Computed values

Compound; Space group; observed; Method; Calculated band gap [eV]
CuZnAsO4; R3; -; hybrid DFT (HSE06); 1.6
orthorhombic CsHf2B6; Pbcm; -; DFT (r2SCAN); 0.0
BaBeGeO4; P31c; -; hybrid DFT (HSE06); 5.7
HfSi2N4; P-3m1; -; hybrid DFT (HSE06); 2.1
hexagonal Ba2Sr3Sb3; P6_3/mcm; -; hybrid DFT (HSE06); 0.0
monoclinic NaBeAlTe3; C2/c; -; hybrid DFT (HSE06); 2.5
monoclinic ordered Hf0.5Ti0.5O2; P2/c; Hf0.5Ti0.5O2 (orthorhombic, Pbcn): optical gap = 3.42 eV (film, annealed, indirect allowed transition, XPS Hf:Ti 0.38:0.62, optical absorption); hybrid DFT (HSE06); 4.8
monoclinic Ga5IrSi3O15; P2_1/m; -; hybrid DFT (HSE06); 3.2
SnGe2; I41/amd; -; DFT (r2SCAN); 0.0
monoclinic RbBa2Sr2Ca2H5S4; C2/m; -; DD-RSH-CAM with spin-orbit coupling; 4.5
tetragonal Ra2Ba2O(O2)3; P4/nmm; -; hybrid DFT (HSE06); 3.1
B5C6N5; Cc; -; hybrid DFT (HSE06); 1.1
tetragonal Ba2AgInO4; P4/mmm; -; DFT (r2SCAN); 1.7
trigonal In2GeS2; P-3m1; -; hybrid DFT (HSE06); 1.0
monoclinic V17S32; C2/m; -; hybrid DFT (HSE06); 0.0
rhombohedral KNa3GeNb2TeO12; R3; -; DFT (r2SCAN); 3.4
hexagonal Sr2Ca3As3; P6_3/mcm; -; hybrid DFT (HSE06); 0.0
orthorhombic BaAu2SnS4; C222_1; -; DFT (r2SCAN); 1.2
Ni9Zn2SbN3; P4/mmm; -; DFT (r2SCAN); 0.0
triclinic Li5W3O11(OH); P-1; -; DFT (r2SCAN); 4.8
orthorhombic Bi3SnO7; C222_1; -; r2SCAN+rVV10; 0.2
monoclinic Sr2Ca3Si2N6; C2/m; -; DFT (r2SCAN); 2.5
tetragonal ordered BeSe0.75S0.25; I-42m; -; hybrid DFT (HSE06); 3.5
triclinic AgNbO4; P-1; -; hybrid DFT (HSE06); 1.9